First-principles data

Q: What does RPA+rSE@PBEsol//r2SCAN+rVV10 give for SiMe3(OMe) adsorbed on hydroxylated α-Al2O3(0001), with 15.3 bridging OH per nm² (0.73 intact molecules per nm²) (remark: not checked against measurements)?
A: The adsorption energy (negative if bound) is -0.68 eV.

Task: estimate the HSE06-D3//r2SCAN+rVV10 result for SiBr₄ on the bare p(2×2)-reconstructed Si(100) surface with buckled dimers (0.85 intact molecules per nm²) (remark: the same calculation in r2SCAN+rVV10 missed its lab check; at best metastable, as a reacted form is lower in r2SCAN+rVV10).
Answer: adsorption energy (negative if bound) -0.80 eV

Q: What does r2SCAN+rVV10 give for CF3 adsorbed on bare Ru(0001) (coverage 0.99 per nm², intact) (remark: this method missed its lab check)?
A: The adsorption energy (negative if bound) is -2.39 eV.

Task: estimate the vdW-DF2 result for H₂S adsorbate on the clean (111) surface of nickel (1.20 intact molecules per nm²) (remark: the same calculation in r2SCAN+rVV10 missed its lab check; at best metastable, as a reacted form is lower in r2SCAN+rVV10).
Answer: adsorption energy (negative if bound) -0.48 eV

Task: estimate the RPA@PBEsol//r2SCAN+rVV10 result for H₂S adsorbate on the clean (111) surface of aluminum (0.91 intact molecules per nm²) (remark: not checked against measurements).
Answer: adsorption energy (negative if bound) -0.11 eV

Task: estimate the ωB97M-V//r2SCAN+rVV10 result for SiMe3F adsorbed on Si0.5Ge0.5(100)-(2×1), with one H on each dimer atom (coverage 0.82 per nm², intact) (remark: not checked against measurements; one random arrangement of the alloy).
Answer: adsorption energy (negative if bound) -0.42 eV

Task: estimate the rev-vdW-DF2 result for surface-bound CH₂CNH on aluminum-terminated RuAl(100) (remark: this method missed its lab check).
Answer: adsorption energy (negative if bound) -2.45 eV and formation energy (against CH4(g), NH3(g) and H2(g)) 1.85 eV

Q: What does RPBE//rev-vdW-DF2 give for Cl(ads) on Ir(111) predosed with Cl to 6.8 atoms per nm² (supercell area of 1.03 nm²) (remark: the same calculation in rev-vdW-DF2 missed its lab check on clean surfaces)?
A: The adsorption energy (negative if bound) is -2.28 eV and the change in adsorption energy from the clean surface (positive if weaker) is 0.29 eV.

Task: estimate the RPBE-D3//r2SCAN+rVV10 result for SiCl4 adsorbed on GaN(0001), with three Cl for every four top Ga atoms (coverage 0.95 per nm², intact) (remark: not checked against measurements; the slab has an unscreened polarization field; a bond of the surface opens).
Answer: adsorption energy (negative if bound) -0.31 eV

Q: What does rev-vdW-DF2 give for acetic acid adsorbed on clean Pt(111) (0.94 intact molecules per nm²) (remark: the same calculation in r2SCAN+rVV10 missed its lab check)?
A: The adsorption energy (negative if bound) is -0.68 eV.

Task: estimate the ωB97M-V//r2SCAN+rVV10 result for MeSO3H adsorbed on amorphous SiO2 with 4.1 F per nm² (0.69 intact molecules per nm²) (remark: not checked against measurements; one small patch, and a learned potential made the glass; the surface is metastable, as it has a lower form).
Answer: adsorption energy (negative if bound) -0.70 eV

Q: What does HSE06-D3//r2SCAN+rVV10 give for atomic O adsorbed on fluorinated bixbyite Y2O3(111), with 9.3 F per nm² (0.52 adsorbates per nm²) (remark: not checked against measurements; one of several forms of this termination)?
A: The adsorption energy (negative if bound) is -2.23 eV and the adsorption energy (against half a free O2 molecule) is 0.48 eV.